We ran B2GP-PLYP-D3(BJ)//ωB97X-D3(BJ) on gaseous P(OMe)3 (name: trimethoxyphosphine) (remark: not checked against measurements) and found that its vertical ionization energy is 9.11 eV and its adiabatic ionization energy is 7.98 eV.
We ran optB88-vdW//rev-vdW-DF2 on the (10-10) surface of tantalum disilicide (TaSi2) [P6422, #181] (outer planes as cut: Si2/Si/Ta2/Si at depths of 0.0/0.7/1.4/2.2 Å) (remark: not checked against measurements) and found that its work function is 4.64 eV. Experimentally, TaSi2 (P6222) has a work function of 4.71 eV (298 K).
When one Cl atom captured by the Ti monovacancy in titanium disilicide (TiSi2) [Fddd, #70] (Cl coordinated by 4 Ti and 6 Si, one Si displaced from its lattice site onto the Ti sublattice) is calculated with DFT-r2SCAN (remark: not checked against measurements), the binding energy of interstitial Cl to the vacancy (positive if they attract, without zero-point energy) is 2.62 eV and the binding energy of interstitial Cl to the vacancy (positive if they attract, with zero-point energy) is 2.62 eV.
We ran rev-vdW-DF2 on the band of the antisymmetric N-H stretch of NH2 bonded to Mo (one mode per cell) at the reacting site after the step O-MoCl4* + NH3 → O-MoCl3(NH2)* + HCl (earlier: MoCl5 binds at O-H and loses Cl as HCl) on Q³ α-cristobalite SiO2(101) surface (4.9 SiOH nm⁻²) (1.6 nm² supercell) (remark: such values missed their lab check in r2SCAN+rVV10; the product may have lower forms) and found that its harmonic wavenumber is 3429 cm-1.
When an O atom (bonded to 1 Ga and 2 Zn; to 2 Ga and 2 Zn without the defect; 3.96 Å from the defect) at interstitial H (charge -1; as H on metal; nearest metals Zn at 1.7 Å, Zn at 1.8 Å, In at 2.2 Å, Zn at 2.5 Å and In at 3.2 Å) in amorphous InGaZnO4 is calculated with LAK on r²SCAN geometries (remark: such values missed their lab check; a learned potential made the glass; usually not the lowest form at this charge), the quadrupole coupling C_Q of ¹⁷O is -3.32 MHz.
When a free-standing (110) film of 4 cation layers cut from tetragonal (P42/nmc) Hf0.5Zr0.5O2 (indexed on a 3.6 × 3.6 × 5.2 Å cell, Hf and Zr in alternate planes, with 2 H2O taken up on each face per 26 Å² cell) is calculated with one-shot HSE06 on r²SCAN+rVV10 orbitals and geometries (remark: not checked against measurements; the bare film was held to its symmetry; sensitive to the arrangement of H), the change in ionisation energy from the bare film (from the bulk band edge, mean of both faces) is -2.41 eV.
When the jump of one solute Mg atom into a neighboring Au vacancy in Au [Fm-3m] (2.92 Å jump with fractional vector 0, 0.5, 0.5) is calculated with RPBE (remark: not checked against measurements), the energy barrier is 0.44 eV.
When Hf single atom + V_S(top) in free-standing 1T-ZrS2 monolayer (at the site where it settles coming from above, 47 atoms per repeat unit of the sheet) is calculated with HSE06+rVV10 on r²SCAN+rVV10 geometries, the highest filled level relative to the vacuum (on the atom's side) is -5.11 eV and the lowest empty level relative to the vacuum (on the atom's side) is -4.51 eV.
We ran HSE06 on r²SCAN geometries on a Ga atom (neighbours O at 1.81, 1.82, 1.87 and 1.91 Å; nearest metal Zn at 3.08 Å; 2.39 Å from the defect) at interstitial H (charge +1; as a hydroxyl; nearest metals Ga at 2.4 Å, Zn at 2.5 Å, Ga at 2.9 Å, In at 3.0 Å and In at 3.0 Å) in amorphous oxide with a metal composition of In:Ga:Zn = 1:3:2 (remark: such values missed their lab check; a learned potential made the glass) and found that its quadrupole coupling C_Q of ⁷¹Ga is 16.7 MHz and its field-gradient asymmetry η is 0.83.
We ran transition-state theory on r²SCAN+rVV10 on the reaction O-H* + HfCp(OMe)3 → O-Hf(C5H5)(OMe)2* + MeOH (HfCp(OMe)3 = (cyclopentadienyl)trimethoxohafnium) at a full inhibitor layer of bis(dimethylamino)dimethylsilane (bound by SiMe2(NMe2)2 + H* → SiC4H12N* + C2H7N; 1.7 per nm²) on amorphous HfO2 surface with an OH density of 6.7 nm⁻² (A = 1.19 nm², P = 10 Pa) (remark: not checked against measurements; from a constrained structure, not a true saddle; includes a rearrangement of the surface; one patch of a glass that a learned potential made; the top may be a constrained point on the way into the layer; with estimated vibrations) and found that its log10 of the net rate per site in s⁻¹, ignoring competing reactions (150 °C) is -7.5, its log10 of the net rate per site in s⁻¹, ignoring competing reactions (250 °C) is -7.6 and its log10 of the net rate per site in s⁻¹, ignoring competing reactions (350 °C) is -7.6.
When Na on Al's site in α-Al2O3 [R-3c] (charge -2, no free-carrier scattering, 1e20 defects/cm³, averaged over directions) is calculated with r²SCAN + T-matrix and Boltzmann transport (remark: this method missed its lab check on dopants that give free carriers; the defect's scattering is probably a little low), the lattice thermal conductivity at 200 K is 60.8 W/(m K), the lattice thermal conductivity at 400 K is 24.2 W/(m K) and the lattice thermal conductivity at 600 K is 15.9 W/(m K).
We ran r²SCAN+rVV10 on polar orthorhombic (Pca21) ZrO2 with Ce on 6.25% of the cation sites (stress-free, one quasi-random Zr30Ce2O64 cell) (remark: not checked against measurements) and found that its mean optical permittivity is 5.18.